Simulation summary

| crystal | case | functional | remark | result |
|---|---|---|---|---|
| the aqueous cleavage of the Si-O bond of Si(OH)2-O in the ring Si(OH)2O(SiH2O) (a cluster model of strained SiO2) by H3PO4 | 3 further explicit waters, etchant at 1 mol/L, associative path | ωB97M-V/SMD//B3LYP-D4 | this method missed its lab check | ΔG of the adduct intermediate with respect to the separate reactants at 25 °C -1.4 kJ/mol |
| Ga–N bond cleavage in GaCl$_{2}$(H$_{2}$O)-NH$_{2}$ (a cluster model of GaN) by HF in aqueous solution | 3 further explicit waters, etchant at 1 mol/L, a path on which the metal first binds the new group | r2SCAN-D4/SMD//B3LYP-D4 | this method missed its lab check; includes the metal's uptake of water; the metal may hold too few waters | Gibbs energy with respect to the infinitely separated reactants of the intermediate with the bond intact and a new group other than water coordinated to the metal at 25 °C -1.1 kJ/mol; Gibbs free energy of TS2 (Ga–N bond cleavage with H transfer) relative to the separated reactants at 25 °C 37.4 kJ/mol |
| aqueous-phase scission of the silicon–oxygen bond in Si(OSiH$_{3}$)$_{2}$Cl-OSiH$_{3}$ (a molecular model for SiO$_{2}$) by the F⁻ ion | 3 further explicit waters, etchant at 1 mol/L, associative path | LC-ωPBE-D3(BJ)/SMD//B3LYP-D4 | this method missed its lab check | ΔG of the adduct intermediate with respect to the separate reactants at 25 °C 13.9 kJ/mol; ΔG of the product complex vs. separated reactants (25 °C) 22.5 kJ/mol |
| wet-chemical Si-H bond oxidation by aqueous PAA (peracetic acid) in a Si(SiH$_{3}$)(OH)$_{2}$-H cluster representing silicon | 3 further explicit waters, etchant at 1 mol/L, multistep oxidation | ωB97M-V/C-PCM//B3LYP-D4 | this method missed its lab check | ΔG of the adduct intermediate with respect to the separate reactants at 25 °C 60.9 kJ/mol; Gibbs free energy change from the free reactants to the second transition state (H–O bond forms as the Si–H and O–O bonds break) at 25 °C 108.4 kJ/mol |
| cleavage of the Si–H bond in the SiH(SiH$_{3}$)$_{2}$–H cluster model of silicon by F⁻ in aqueous solution | no further explicit waters, etchant at 1 mol/L, associative path | ωB97M-V/SMD//B3LYP-D4 | this method missed its lab check; with so few waters the separated reactants lie too high, so the etchant seems too reactive | ΔG of the adduct intermediate with respect to the separate reactants at 25 °C -26.7 kJ/mol; ΔG of the product complex vs. separated reactants (25 °C) 62.2 kJ/mol |
| wet-etch step in which aqueous H$_{3}$O⁺ cleaves the Si-Si bond of the Si cluster model Si(SiH$_{3}$)$_{2}$F-SiH$_{3}$ by acid hydrolysis | 3 further explicit waters, etchant at 1 mol/L, associative path | ωB97M-V/C-PCM//B3LYP-D4 | this method missed its lab check; a structure keeps a stray imaginary mode; probably too high, as the hydronium must stay beside the bond | ΔG of the adduct intermediate with respect to the separate reactants at 25 °C 107.9 kJ/mol |
| Sn-N bond breaking by aqueous HCl etchant on surface-oxidized Sn nitride (surface cluster model Sn(OH)$_{3}$-NHSn(OH)$_{3}$) | 3 further explicit waters, etchant at 1 mol/L, its parts already together, a path on which the metal first binds the new group | PBE0-D3(BJ)/SMD//B3LYP-D4 | this method missed its lab check; includes the metal's uptake of water; the metal may hold too few waters; forms with a further bridge, which can be much lower, were left out | Gibbs energy with respect to the infinitely separated reactants of the intermediate with the bond intact and a new group other than water coordinated to the metal at 25 °C -131.8 kJ/mol; ΔG of the product complex vs. separated reactants (25 °C) -144.3 kJ/mol |
| Ga–O bond cleavage in GaCl$_{2}$(H$_{2}$O)-OGa(OH)$_{2}$(H$_{2}$O) (a cluster model of Ga$_{2}$O$_{3}$) by H$_{3}$PO$_{4}$ in aqueous solution | 3 further explicit waters, etchant at 1 mol/L, a path on which the metal first binds the new group | ωB97M-V/C-PCM//B3LYP-D4 | this method missed its lab check; a structure keeps a stray imaginary mode; includes the metal's uptake of water; the metal may hold too few waters; forms with a further bridge, which can be much lower, were left out | Gibbs energy with respect to the infinitely separated reactants of the intermediate with the bond intact and a new group other than water coordinated to the metal at 25 °C -36.8 kJ/mol |